At the r2SCAN+U level, the (100) facet of galaxite (MnAl2O4) (terminated by a half layer of Mn over 2 O) shows a mean E_surf of 1.49 J m⁻², a filled surface-state level above E_v of 1.03 eV, an energy separation of unfilled surface states below the conduction-band bottom of 0.61 eV and a mean surface stress (f_xx + f_yy)/2 (tension positive) of 1.4 N/m.

According to HSE06, the Sr2SnS4 (110) surface (Ama2, No. 40) (terminated by S over 3 S, from the bulk band edges) has an electron affinity χ of 3.51 eV.